| Formula | Space group | lab value | Functional | Energy of formation [eV per atom] |
|---|---|---|---|---|
| TiSnO3 | R-3 | - | HSE06 | -2.42 |
| InSnF₆ | R3̄, #148 | - | PBEsol | -2.37 |
| BaYMn₂O₅ | P4/nmm, #129 | - | r2SCAN+U | -2.84 |
| ZrNbAs | Pnma, #62 | - | r2SCAN | -0.99 |
| Y2GaRuO6 | P21/c | - | r2SCAN | -2.70 |
| Mo₂Al₂GeSi | P4mm, #99 | - | r2SCAN | -0.23 |
| Li₆RhH₈ | Fm3̄m, #225 | - | r2SCAN | -0.46 |
| PbLaCoRuO₆ | Pc, #7 | - | r2SCAN | -1.86 |
| CsInWO₄BrCl | C2/m, #12 | - | HSE06 | -1.91 |
| ScHf3N4 | Cmmm | - | r2SCAN | -2.01 |
| V₆W₃Zn | P4/mmm, #123 | - | r2SCAN | -0.04 |
| Ba₂Hf₂Si₃O₁₂ | P2₁3, #198 | - | r2SCAN | -3.39 |
| NbAlB₄ | P6/mmm, #191 | - | PBEsol | -0.43 |
| Pb₃Sb₄O₉ | R3, #146 | - | r2SCAN | -1.25 |
| Zn2BeO3 | Cmc21 | - | r2SCAN | -2.06 |
| BiOCl | P4/ncc, #130 | BiOCl (P4/nmm): formation enthalpy -87.3 kcal/mol (298 K) | r2SCAN+rVV10 | -1.47 |